DFT (r2SCAN) gives IrIn5 (space group Pmma, #51) a C_abs/V of a small sphere in water (400–700 nm) of 11 μm²/μm³ and a C_abs/V of a small sphere in water (700–1350 nm) of 3.3 μm²/μm³.
r2SCAN+rVV10 gives AgSeF5 (space group Pnma, #62) a main component V_zz of the EFG tensor at Ag of 0.66 ×10²¹ V/m², a silver electric field gradient (EFG) asymmetry parameter of 0.07, a main component V_zz of the EFG tensor at Se of -21.2 ×10²¹ V/m² and a selenium electric field gradient (EFG) asymmetry parameter of 0.01.
DFT (r2SCAN) gives SrLaIn (space group P63/mmc, #194) an ε_1 at 633 nm of -4.8 and an ε_2 at 633 nm of 20.
r2SCAN+rVV10 predicts that Fr2InGaI6 (space group Fm-3m, #225) has a VB1–VB2 splitting of 0.94 eV.
r2SCAN+rVV10 predicts that Y8AsTe3S3 (space group R-3m) (remark: metallic, and in good metals electrons carry most of the heat) has a K/μ of 1.70, a longitudinal speed of sound of 4.92 km/s, a v_t of 2.83 km/s, a Debye velocity of 3.14 km/s, a Debye temperature (Θ_D) of 315 K and a minimum lattice contribution to the thermal conductivity of 0.67 W/m·K.
DFT (r2SCAN) gives NiIrCuGa (space group Pmmm, #47) an average volume per atom of 12.5 Å^3/atom.
DFT (r2SCAN) gives Nb6Co7 μ phase a maximum spin moment within an atomic sphere of 1.90 μ_B.
DFT (r2SCAN) predicts that Ta12O29(AsO4) (space group C2, #5) has a NN As–O separation of 1.68 Å and a NN Ta–O separation of 1.81 Å.
r2SCAN shifted to the HSE06 gap predicts that CmSeCl (space group Pnma, #62) has a n (E ∥ a, λ = 589 nm) of 2.83, a n (E ∥ b, λ = 589 nm) of 2.86 and a refractive index for 589 nm light polarised parallel to the c-axis of 2.73.
DFT (r2SCAN) gives Ta4GaC2 (space group Cmcm, #63) an interband contribution to ε_2 at 0.5 eV of 67, an interband contribution to ε_2 at 0.75 eV of 45, an interband contribution to ε_2 at 1 eV of 37, an interband contribution to ε_2 at 1.25 eV of 28, an interband contribution to ε_2 at 1.5 eV of 26 and an interband contribution to ε_2 at 2 eV of 25.
DFT (r2SCAN) gives the 193Ir Mössbauer resonance in SrMgIrZn (space group R3m, #160) an Ir Mössbauer isomer shift with respect to iridium metal of 0.96 mm/s.
DFT (r2SCAN) predicts that La3CoIn (space group Pm-3m, #221) has a wavelength of the dip in reflectivity of 400 nm and a reflectance at the dip of 45 %.
DFT (r2SCAN) gives Ag4AuZn4 (space group I4/mmm, #139) a compression modulus of 110 GPa.
DFT (r2SCAN) gives SrSiO3 (space group P212121) an average net Bader charge per Sr atom of 1.68 e, an average net Bader charge per Si atom of 3.30 e and an average net Bader charge per O atom of -1.66 e.
r2SCAN+rVV10 predicts that La4SnBi2 (space group I-42d, #122) has a main component V_zz of the EFG tensor at La of -4.63 ×10²¹ V/m², a lanthanum electric field gradient (EFG) asymmetry parameter of 0.32, a magnitude of the La quadrupole coupling constant of 23.1 MHz, a La NQR frequency ν_NQR (highest line) of 4.89 MHz, a main component V_zz of the EFG tensor at Sn of 5.05 ×10²¹ V/m² and a tin electric field gradient (EFG) asymmetry parameter of 0.00.
hybrid DFT (HSE06) predicts that C14H32Cl8Fe2N4O6 (space group P-1) has a theoretical VBM–CBM gap of 3.41 eV.
DFT (r2SCAN) predicts that SrNiGe2 (space group R-3m) has a main component V_zz of the EFG tensor at Sr of 0.71 ×10²¹ V/m², a strontium electric field gradient (EFG) asymmetry parameter of 0.00, a magnitude of the Sr quadrupole coupling constant of 5.22 MHz, a Sr NQR frequency ν_NQR (highest line) of 0.870 MHz, a main component V_zz of the EFG tensor at Ni of -1.13 ×10²¹ V/m² and a nickel electric field gradient (EFG) asymmetry parameter of 0.00.
DFT (r2SCAN) predicts that Ca2AgAu3 (space group Cm, #8) has an average net Bader charge per Ca atom of 1.45 e, an average net Bader charge per Ag atom of -0.36 e and an average net Bader charge per Au atom of -0.85 e.
DFT (r2SCAN) gives Ni13Zn3 (space group Amm2, #38) a nickel 3d occupation number per atom of 8.9, an E_F-referenced center of mass of the occupied Ni 3d partial DOS of -2.07 eV, a zinc 3d occupation number per atom of 10 and an E_F-referenced center of mass of the occupied Zn 3d partial DOS of -7.43 eV.
DFT (r2SCAN) gives Ca2Pd5Ga2Al (space group P4/mbm, #127) an unscreened Drude plasma energy of 4.04 eV, a minimum unscreened plasma energy over polarizations of 3.72 eV, a position of the lowest plasmon resonance of 11.70 eV, a plasmonic figure of merit −ε′/ε″ at 633 nm of 0.80, a percentage of solar radiation absorbed by an opaque slab of 33 % and a luminous transmittance of a 10 nm thick film of 39 %.
DFT (r2SCAN) gives Ge(TeO3)2 (space group P21/c) a K/μ of 1.52, a longitudinal speed of sound of 3.77 km/s, a v_t of 2.23 km/s, a Debye velocity of 2.47 km/s, a Debye temperature (Θ_D) of 296 K and a minimum lattice contribution to the thermal conductivity of 0.74 W/m·K.
DFT (r2SCAN) predicts that Sr2PdP3 (space group P21/c) has a plasma frequency ω_p of 1.72 eV, an rms Fermi velocity ⟨v_F²⟩^(1/2) of 2.38 ×10⁵ m/s, a figure of merit ρ_0λ of 44.3 ×10⁻¹⁶ Ω m², a lowest free-carrier plasma energy of 1.09 eV, a maximum plasma frequency of 2.33 eV and a ρλ product along the best axis of 27.3 ×10⁻¹⁶ Ω m².
hybrid DFT (HSE06) predicts that Mg3Au2Zn2P4 (space group P-3m1, #164) has a theoretical VBM–CBM gap of 0.00 eV.
r2SCAN+rVV10 gives C34H42Cl2N2 (space group P-1, #2) a NN H–N separation of 1.02 Å, a NN C–H separation of 1.08 Å, a shortest C–C distance of 1.39 Å, a NN C–N separation of 1.46 Å and a NN C–Cl separation of 1.74 Å.